Calculated properties

At the DFT (PBEsol) level, BaSr2TiMoO8 (R3m) (remark: doubtful: the cell and its end members may not have kept one structure) shows an energy of mixing ΔE_mix (reference states: Ba3TiMoO8 and Sr3TiMoO8, both in space group R3m) of 8.370 meV atom⁻¹.